- zircon-type ZrSiO4, complex formed by interstitial H and interstitial H (H_i–H_i), defect charge 0, C2 point symmetry: DFT-r2SCAN bond length H-H (at the defect) 0.732 Å, net spin moment 0 μB